Simulation summary

compound & space group & case & functional & result \\
\hline
β-Si3N4 & P63/m & Si on N's site next to Ti on Si's site, charge 0, spin 1/2, on the N site with 3 Si at a mean 1.73 Å, about Cs symmetry, nucleus: Ti with 4 N at 2.15 to 2.52 Å and 1 Si at 2.32 Å, part of the defect and with the most spin & r2SCAN on HSE06 geometries & spin-up minus spin-down electron count in the atom's Voronoi cell 0.847 electrons \\
monoclinic HfO2 & P21/c & Nb on Hf's site next to a vacancy of O, charge +2, spin 1/2, on the O site with 3 Hf at a mean 2.08 Å, about C1 symmetry, nucleus: Hf with 7 O at 2.04 to 2.27 Å, 3.42 Å from the atom with the most spin & DD-PBE0 on HSE06 geometries & spin-up minus spin-down electron count in the atom's Voronoi cell 0.004 electrons \\
4H-SiC & P63mc & Ca on Si's site, 4H polytype, charge 0, spin 1, on the quasi-cubic site of Si, about Cs symmetry, nucleus: C with 3 Si at 1.84 to 1.86 Å and 1 Ca at 2.24 Å, with the most spin, mean of 2 alike & r2SCAN on HSE06 geometries & spin-up minus spin-down electron count in the atom's Voronoi cell 0.576 electrons \\
diamond cubic Si & Fd3̄m, #227 & complex of a Ga substitutional and a Cr interstitial defect (Ga_Si–Crᵢ), charge 0, spin 5/2, about C3v symmetry, nucleus: Si with 3 Si at 2.34 to 2.39 Å, 1 Ga at 2.47 Å and 1 Cr at 2.74 Å, 2.74 Å from the atom with the most spin, mean of 3 alike & HSE06 & spin-up minus spin-down electron count in the atom's Voronoi cell 0.054 electrons; s-projected spin magnetization within the atom's PAW sphere -0.001 electrons; p-projected spin magnetization within the atom's PAW sphere 0.008 electrons; atomic d spin population ρ_d (PAW sphere) 0.004 electrons \\
beta-Ga₂O₃ & C2/m, #12 & complex of Ga-site Al and Ga-site Ti (Al_Ga–Ti_Ga), charge 0, spin 1/2, on the Ga site with 6 O at a mean 2.00 Å and the Ga site with 6 O at a mean 2.00 Å, about C1 symmetry, nucleus: Ga with 4 O at 1.83 to 1.87 Å, 3.29 Å from the atom with the most spin & PBEsol on HSE06 geometries & spin-up minus spin-down electron count in the atom's Voronoi cell 0.003 electrons \\
HfZrO4 & Pc & Al on Zr's site next to a vacancy of O, polar orthorhombic phase, Hf and Zr in alternate (001) planes, charge 0, spin 1/2, on the O site with 2 Hf and 2 Zr at a mean 2.19 Å, about C1 symmetry, nucleus: Hf with 6 O at 2.03 to 2.23 Å, 3.52 Å from the atom with the most spin & r2SCAN on HSE06 geometries & spin-up minus spin-down electron count in the atom's Voronoi cell 0.185 electrons \\
monoclinic ZrO₂ & - & complex of O-site C and O-site N (C_O–N_O), charge +2, spin 1/2, on the O site with 3 Zr at a mean 2.09 Å and the O site with 3 Zr at a mean 2.09 Å, about C1 symmetry, nucleus: Zr with 6 O at 2.04 to 2.29 Å and 1 C at 2.41 Å, 2.41 Å from the atom with the most spin & HSE06 & spin-up minus spin-down electron count in the atom's Voronoi cell 0.052 electrons; s-projected spin magnetization within the atom's PAW sphere 0.007 electrons; p-projected spin magnetization within the atom's PAW sphere 0.002 electrons; atomic d spin population ρ_d (PAW sphere) 0.035 electrons; f-orbital spin population in the atom's PAW sphere 0.001 electrons \\